{"formula": "Cr2BrCl3", "sg": "Pm", "xc": "r²SCAN+U+rVV10", "average partial charge on chromium by Bader partitioning [e]": 1.34, "average partial charge on bromine by Bader partitioning [e]": -0.61, "average partial charge on chlorine by Bader partitioning [e]": -0.69}
{"formula": "La2YCo2", "sg": "C2/c", "xc": "r2SCAN", "average partial charge on lanthanum by Bader partitioning [e]": 0.93, "average partial charge on yttrium by Bader partitioning [e]": 1.23, "average partial charge on cobalt by Bader partitioning [e]": -1.54}
{"formula": "ReI3", "sg": "P2_1/m", "xc": "r²SCAN+rVV10", "average partial charge on rhenium by Bader partitioning [e]": 0.68, "average partial charge on iodine by Bader partitioning [e]": -0.23}
{"formula": "NaIn3Cl4", "sg": "Pmn21", "xc": "r²SCAN+rVV10", "average partial charge on sodium by Bader partitioning [e]": 0.89, "average partial charge on indium by Bader partitioning [e]": 0.73, "average partial charge on chlorine by Bader partitioning [e]": -0.77}
{"formula": "SrNb3S6", "sg": "P63/mcm", "xc": "r2SCAN", "average partial charge on strontium by Bader partitioning [e]": 1.58, "average partial charge on niobium by Bader partitioning [e]": 1.62, "average partial charge on sulfur by Bader partitioning [e]": -1.07}
{"formula": "TiNi4Zn3", "sg": "Pmma", "xc": "r2SCAN", "average partial charge on titanium by Bader partitioning [e]": 1.40, "average partial charge on nickel by Bader partitioning [e]": -0.46, "average partial charge on zinc by Bader partitioning [e]": 0.15}
{"formula": "Mo2Pt", "sg": "I4_1/amd", "xc": "r2SCAN", "average partial charge on molybdenum by Bader partitioning [e]": 0.57, "average partial charge on platinum by Bader partitioning [e]": -1.13}
{"formula": "ScNiCu", "sg": "Cmcm", "xc": "r2SCAN", "average partial charge on scandium by Bader partitioning [e]": 1.53, "average partial charge on nickel by Bader partitioning [e]": -1.04, "average partial charge on copper by Bader partitioning [e]": -0.49}
{"formula": "Ta4Ir5Ga", "sg": "Pmmm", "xc": "r2SCAN", "average partial charge on tantalum by Bader partitioning [e]": 1.37, "average partial charge on iridium by Bader partitioning [e]": -1.21, "average partial charge on gallium by Bader partitioning [e]": 0.57}
{"formula": "HfTa2Co9", "sg": "R-3m", "xc": "r2SCAN", "average partial charge on hafnium by Bader partitioning [e]": 1.68, "average partial charge on tantalum by Bader partitioning [e]": 0.97, "average partial charge on cobalt by Bader partitioning [e]": -0.40}
{"formula": "Y4NiSb", "sg": "P2_1/m", "xc": "r2SCAN", "average partial charge on yttrium by Bader partitioning [e]": 1.16, "average partial charge on nickel by Bader partitioning [e]": -2.59, "average partial charge on antimony by Bader partitioning [e]": -2.06}
{"formula": "ThH2I2", "sg": "R-3m", "xc": "r²SCAN+rVV10", "average partial charge on thorium by Bader partitioning [e]": 2.23, "average partial charge on hydrogen by Bader partitioning [e]": -0.59, "average partial charge on iodine by Bader partitioning [e]": -0.52}